First-principles data

Formula	Symmetry	Functional	CIELAB lightness L*	a*	Yellowness (b*)	C* (CIELAB color)
BiO2Sm2	I4/mmm	r²SCAN	60	42	20	47
BaInPt2Zn	I-4m2	r²SCAN	74	6	-1	6
Al2BaZn	R3m	r²SCAN	80	-5	7	8
AgHfMgSc	P4mm	r²SCAN	81	7	-2	7
AgPt3	R-3m	r²SCAN	86	1	4	4
Ga8Rh3Y3	Immm	r²SCAN	77	3	0.00	3
LaAg9Zn3	C2/m	r²SCAN	88	0.00	7	7
Ge2Re	C2/m	r²SCAN	70	2	-3	4
In5Ir2Y4	P2/m	r²SCAN	80	2	10	10
Ag5Zn6	Immm	r²SCAN	87	5	0.00	5
Ga6Mg23	Fm-3m	r²SCAN	91	0.00	0.00	1
Ce2MnN3	Immm	r²SCAN	69	-1	2	2
BaIrZn2Al	P4/mmm	r²SCAN	70	-2	-2	3
Co2Ir2TaZn2Zr	P-4m2	r²SCAN	75	-3	3	4
AgCa6Ga5	Cmmm	r²SCAN	81	4	5	6
LaNiPtSb2	P4/nmm	r²SCAN	75	1	4	4
Ga3PtRu2Sc3	P-62m	r²SCAN	75	-1	-7	7
Pd3SiSr4	Pmm2	r²SCAN	75	-4	10	11
ScPt2In	P4/mmm	r²SCAN	79	1	6	7
AsCoV6	Pm-3	r²SCAN	84	-1	2	2
MoRh6Zn	P4/mmm	r²SCAN	89	-2	1	2
Sc2PtAl	P4/mmm	r²SCAN	77	0.00	5	5
AuCuPd2Sc4	R-3m	r²SCAN	68	16	21	27
La5N4O	Immm	r²SCAN	51	-2	-1	2
CuIn4S8Sn	R3m	r²SCAN	56	0.00	-5	5
B4BaPt6	P-3m1	r²SCAN	74	-2	10	11
MoZn5	Cmmm	r²SCAN	75	0.00	3	3
Ga2Pt9Sn	P4/mmm	r²SCAN	84	-1	1	2
RhRuSnY	F-43m	r²SCAN	71	4	-3	5
Th2ScAl3	P63/mmc	r²SCAN	86	0.00	0.00	0.00
RhScY	Pnma	r²SCAN	74	3	-1	4
SrPtAgAl5	Imm2	r²SCAN	80	-1	-4	4